Calculated properties

crystal; symmetry; system; theory; remark; result
GaEt3 adsorbed on α-cristobalite SiO2(101) with 4.9 F per nm²; -; 0.61 intact molecules per nm²; r2SCAN+rVV10; not checked against measurements; energy of adsorption, negative when adsorption is favorable -0.61 eV
Al_Ti–V_O co-doped RP Sr₅Ti₄O₁₃ (2 Al_Ti and 1 V_O in 2 formula units); -; lowest-energy ordering found, relaxed to zero stress, SG C2, in-plane axes of the ideal Ruddlesden-Popper cell labeled a ≤ b; PBEsol; not checked against measurements; "a-axis lattice constant 3.846 Å; lattice constant b 3.846 Å; unit-cell edge length c 35.871 Å; cell volume per formula unit 265.32 Å^3; average bond angle at the anions bridging octahedra 171.4 degrees"
shorted capacitor of (0001)-oriented wurtzite-type GaN with (001)-oriented, SrO-terminated SrVO₃ electrodes; -; 8 cation layers thick, cubic perovskite SrVO₃ strained to match the film, single domain with abrupt interfaces; r2SCAN+rVV10; "not checked against measurements; an electrode reconstructed; sensitive to spin; carriers spilled into the film in r2SCAN+rVV10, so barriers and fields reflect a pinned band edge, not the interface"; electric flux density D at mid-thickness of the film 116.8 μC cm⁻²
a Si vacancy near the interface of SiO2 on the polar faces of 4H-SiC (model 3); -; 0.6 Å into the 4H-SiC from interface 1, the Si face, (0001), of 4H-SiC against SiO2, at a site bonded to 3 C + 1 O; HSE06; "one site in one model; shallow levels aren't counted; the defect moves or rebonds away from this site; includes a wider rearrangement of the stack; its rebonding leaves an atom further out short of a bond; a broken-symmetry spin state"; "most stable defect charge state at the valence-band edge of 4H-SiC 2 e; lowest-formation-energy charge state at the 4H-SiC conduction band minimum -3 e"
ZrHfO₄; Pc; vacancy–Sc defect pair (VO–ScHf), O position, neighbour shell 2 Hf + 1 Zr averaging 2.11 Å, spin moment 1 μB at q = 0, 0 μB at q = -1, metastable at q = -1; HSE06; "the host also self-traps holes; such energies were too low in their lab check"; "E_em^vert (h⁺ capture, initial q = -1) 3.55 eV; E_opt (vertical), hole photoionization to the valence band from charge 0 5.31 eV"
glassy In₂O₃; -; In atom (bonded to 5 O at 2.06 to 2.30 Å), undefected host, quenched structure no. 5; HSE06 on r2SCAN geometries; "such values missed their lab check, which had only other elements; a learned potential made the glass"; ¹¹⁵In quadrupolar coupling constant C_Q 214 MHz
cleavage of the Si-N bond in Si(NH₂)₂(OH)-N(SiH₃)₂ (Si3N4 cluster model) by aqueous F⁻ in the presence of NH₄⁺; -; microsolvated by 3 additional H2O, c(preassociated etchant) = 1 mol/L, associative path; PBE0-D3(BJ)/SMD//B3LYP-D4; this method missed its lab check; "Int3 adduct free energy vs. free reactants (25 °C) -20.5 kJ mol⁻¹; Gibbs free energy of the fourth transition state (2 H transfers) relative to the separated reactants at 25 °C 46.5 kJ mol⁻¹; Gibbs free energy change from the separated reactants to the fourth intermediate (an adduct) at 25 °C 41.2 kJ mol⁻¹; free energy of TS5 (Si-N bond breaking) at 25 °C with respect to the separated reactants 42.5 kJ mol⁻¹; ΔG of the product complex vs. separated reactants (25 °C) -33.4 kJ mol⁻¹"
non-crystalline In–Ga–Zn oxide with [In]:[Ga]:[Zn] = 4:1:1; -; "Ga atom (neighbours O at 1.79, 1.86, 1.87 and 1.89 Å; nearest metal Ga at 2.91 Å), undefected host, quenched structure no. 6"; LAK ΔSCF on r2SCAN geometries; "not checked against measurements; a learned potential made the glass"; E_B(Ga 2p) − ⟨E_B(Ga 2p, defect-free film)⟩ 0.15 eV
otherwise H-covered diamond(001)-2×1; -; reaction CH3* + H* → CH4(g) (recombinative desorption) at the two atoms of one dimer (C-CH3 and C-H), lateral cell area of 1.01 nm²; r2SCAN+rVV10; -; ZPE(separated products) − ZPE(initial state) -0.18 eV
short-circuited CoSi₂(001)/Hf₀.₅Zr₀.₅O₂(001)/CoSi₂(001) capacitor with a ferroelectric Pca2_1 film and Si-terminated electrodes; -; 8 cation planes thick, ordered alloy, fluorite-type CoSi2 strained to fit the film, abrupt single-domain model, polarization counted from cubic fluorite, with 1/2 O removed and 1/2 F added for each outermost cation at its top interface, polarized toward the top interface; RPBE on r2SCAN+rVV10 geometries; "not checked against measurements; the electrode is strained by up to 5.1%"; shift in the top-electrode electron injection barrier, referenced to the stoichiometric interface 0.32 eV
gaseous WCl; -; name: tungsten monochloride; binary-encounter-Bethe (BEB) theory on G0W0 levels//ωB97X-D3(BJ); not checked against measurements; "Maxwellian EII rate coefficient at kT_e = 2 eV 8.4e-16 m³/s; Maxwellian EII rate coefficient at kT_e = 3 eV 5.1e-15 m³/s; Maxwellian EII rate coefficient at kT_e = 5 eV 2.5e-14 m³/s; Maxwellian EII rate coefficient at kT_e = 10 eV 9.9e-14 m³/s"
amorphous AlN with one added Ti atom; -; charge state q = +4, electron chemical potential at midgap, average over the cells' most stable sites; PBEsol on r2SCAN geometries; "not checked against measurements; a learned potential made the glass"; "solution energy with bulk titanium as the reference state 1.11 eV; solution energy relative to a free Ti atom -4.71 eV"
single Bi adatom at a square-microfacet (A-type) step on the Re(0001) surface; -; -; PBEsol; -; relative energy of the lower-edge step site (terrace = 0) -1.078 eV
C substituting for O near the a-HfO₂/a-In₂O₃ interface; -; within non-crystalline In₂O₃, 6.4 Å from interface no. 1; HISS; "one site in one model; one charge is only metastable; includes a wider rearrangement of the stack; a lower state of another sort isn't counted; an unsure charge correction; the same calculation in HSE06 missed its lab check"; trap energy E_T − E_V for the +6/+5 transition, with respect to the a-In₂O₃ valence band 4.94 eV
wurtzite BeO; P63mc; interstitial B, charge +3, no free-carrier scattering, 1e20 defects/cm³, averaged over directions; PBEsol (partly with r2SCAN force constants) + T-matrix and Boltzmann transport; "the same calculation in r2SCAN missed its lab check on dopants that give free carriers; the defect's scattering is probably a little low"; phonon thermal conductivity at room temperature including only the defect's force-constant perturbation and not its mass 159 W m-1 K-1
hydroxylated α-Al2O3(1-102), with 4.1 terminal OH and 4.1 bridging OH per nm², after replacing 8.2 OH per nm² by F; -; 1.22 nm² cell; rev-vdW-DF2//r2SCAN+rVV10; "a rebuilt layer, which a real surface needn't reach; the starting surface has a lower form"; surface-modification-induced change in vacuum level relative to the electrostatic potential at the slab center 1.32 eV
aqueous [Pb(C2H4NO2)(OH)(H2O)]; -; "distorted seesaw, singlet, ligand bound by 1 amine N and 1 carboxyl O; ligand, in any protonation state: glycinate"; B3LYP-D4/C-PCM with no outer waters; -; "O–H bond length for the most positively charged H 0.971 Å; zero point energy E_ZP 272.9 kJ mol⁻¹; coordination number of Pb 4"
MoP; P6̄m2; Pd at the Mo position (PdMo), chemical potentials bounded by the elemental phases or spontaneous vacancy formation, competing compounds not considered; optB86b-vdW on r2SCAN geometries; not checked against measurements; "Pd impurity formation energy in the Mo-rich limit, referenced to bulk Pd 1.69 eV; Pd impurity formation energy in the P-rich limit, referenced to bulk Pd 0.32 eV"
gaseous (SiMe2O)3; -; name: hexamethylcyclotrisiloxane; binary-encounter-Bethe (BEB) theory on G0W0 levels//ωB97X-D3(BJ); not checked against measurements; "total EI cross section (100 eV) 31.6 Å²; total EI cross section (200 eV) 25.1 Å²; total EI cross section (500 eV) 14.7 Å²; total EI cross section (1000 eV) 8.93 Å²"
c-BP; -; Rh at the B position (RhB); HSE06; "less sure for a partly filled d or f shell; a charge may not be stable; not converged with the cell's size"; "(+1/+2) defect level above the top of the valence band 0.23 eV; (+1/+2) defect level below the bottom of the conduction band 1.73 eV"
m-ZrO₂; -; Pb at the Zr position (PbZr), total magnetic moment 0 μB for q = 0 and 1 μB for q = -1; HISS; "one charge is never the lowest (negative U); such values missed their lab check"; emission FWHM at 0 K for electron capture in charge state 0 0.65 eV
bare surface of noncrystalline InGaZnO₄; -; "etch step *InCl + HCl(g) → *InCl-Cl + H (on 1 O) (HCl splitting its H-Cl bond; once the site has reacted with 1 HCl), initial In–O bond lengths of 1.96, 2.01, 2.13 and 2.22 Å for one In at the site, 1.16 nm² cell"; HSE06-D3(BJ)//r2SCAN+rVV10; "one patch of a glass that a learned potential made; the reference surface relaxed to a lower form; the saddle may be that of another motion; the site starts with other ligands than the equation's"; computed thin-slab bandgap (transition state, surface states included) 2.94 eV
gaseous C2F6; -; name: hexafluoroethane; G0W0@ωB97X-D3(BJ)//ωB97X-D3(BJ); -; "IE of occupied level 1, numbered from the top with degenerate levels merged 14.6 eV; IE of occupied level 2, numbered from the top with degenerate levels merged 16.2 eV; IE of occupied level 3, numbered from the top with degenerate levels merged 16.5 eV; IE of occupied level 4, numbered from the top with degenerate levels merged 17.2 eV; IE of occupied level 5, numbered from the top with degenerate levels merged 17.9 eV; IE of occupied level 6, numbered from the top with degenerate levels merged 18.4 eV"
CC(O)CO* → CCO* + CO* on Ir(100); -; -; rev-vdW-DF2; not checked against measurements; Δ_rE for separately adsorbed species -1.57 eV
reaction Ti(N(CH3)2)3(Cp)* → Ti(cyclo[CCHCHCHCH])(N(CH3)2)3* + H* on Si-terminated C54-TiSi2(111) precovered with 8.8 Cl per nm²; -; lateral cell area: 1.82 nm²; RPBE//rev-vdW-DF2; "the surface itself rearranges; the layer rearranges into a lower form than its reference; an adsorbed state may be short-lived; counts from the reactant's rearranged layer; the top may be too high, as its layer is in a higher form than the reactant's; may include a further rebuilding of the surface; the reactant is unbound in this method, so this means little"; activation energy (E_a) relative to the adsorbed reactant state 3.47 eV
C grain-boundary diffusion in fcc Cu along the Σ5 (210)[001] symmetric tilt boundary; -; -; PBEsol; the same calculation in r2SCAN missed its lab check; "Q = E_f + E_m along [001] (E_f = 0 if no defect must form) 0.65 eV; Q = E_f + E_m along [12̄0] (E_f = 0 if no defect must form) 1.00 eV; minimum activation energy over directions, referenced to bulk diffusion -0.55 eV; E_a,gb(min) − E_a,bulk + ΔE_seg -1.42 eV"
first transition state in the aqueous cleavage of the Si-O bond of Si(CH2SiH3)(OH)2-OSiH3 (a cluster model of a low-k film or a silane's monolayer) by HF2⁻; -; "3 further explicit waters, etchant at 1 mol/L, associative path; at this point: Si-F forms"; B3LYP-D4/C-PCM; -; "Si-O bond distance (bond to the leaving group) 1.705 Å; magnitude of the imaginary frequency ν‡ 112 cm-1; d(Si–F) of the forming bond 2.087 Å; entering group–reaction centre–leaving group angle 176 degrees"
amorphous In-Zn oxide (In:Zn = 1:5); -; Zn atom (bonded to 4 O at 1.93 to 2.07 Å), defect-free, quenched sample 6; r2SCAN; "such values missed their lab check; a learned potential made the glass; the sign means little, as η is near 1"; "zinc-67 quadrupolar coupling C_Q -20.8 MHz; asymmetry parameter η of the electric field gradient tensor 0.94"
H₂O₂ cleavage of the Ga-N bond in GaF₂(H₂O)-NHGa(OH)₂(H₂O), a cluster model of GaN, in aqueous solution, with the O-O bond of H₂O₂ left intact; -; 3 additional explicit waters, etchant concentration 1 mol/L, via initial coordination of the entering group to the metal; LC-ωPBE-D3(BJ)/SMD//B3LYP-D4; "this method missed its lab check; the change with temperature is unreliable; the metal has fewer neighbors than in many solids, so may react far more easily than its film; the metal may hold too few waters; ωB97M-V's barriers on metals are below measured ones; forms with a further bridge, which can be much lower, were left out"; log10 k (Eyring, per bond, k in s⁻¹, 80 °C, 1 M etchant) -0.9
reaction SiH3CH3* → CH3* + SiH3* on Si-terminated IrSi(011) (axes b < a < c) precovered with 2.5 CH2CHCH2 per nm²; -; lateral cell area: 1.57 nm²; RPBE//rev-vdW-DF2; the reactant is unbound in this method, so this means little; activation energy (E_a) relative to the adsorbed reactant state 2.72 eV
indium gallium oxide (amorphous, 3 In per 1 Ga); -; "O atom (neighbours Ga at 1.78 Å (which has 3 O), In at 2.07 Å (6 O), In at 2.22 Å (6 O); H at 2.26 Å; 1.92 Å from the defect) at an O vacancy with one H 3.9 Å away (charge 0; as H on metal; the missing O was bonded to 1 In and 2 Ga; the metals nearest to the vacant site are Ga at 1.4 Å, In at 2.2 Å, In at 2.5 Å, In at 2.6 Å and In at 3.6 Å)"; HSE06 on r2SCAN geometries; "not checked against measurements; a learned potential made the glass; this form is never the stable one in HSE06"; "¹⁷O Fermi contact term -28.5 MHz; ¹⁷O hyperfine coupling A_xx (smallest-magnitude principal value) -9.4 MHz; principal ¹⁷O hyperfine coupling constant of intermediate magnitude -10.8 MHz; principal ¹⁷O hyperfine coupling constant of largest magnitude -65.4 MHz"
Ta₂Si; I4/mcm; unsupported Ø 0.63 nm nanowire with [100] axial orientation, made, 12 atoms per unit cell, composition Ta₈Si₄; r2SCAN; "not checked against measurements; magnetic here, unlike the bulk, perhaps spuriously"; "energy per atom relative to the bulk crystal at 0 K 1.830 eV per atom; surface excess energy based on nominal area at 0 K 2.88 J m-2"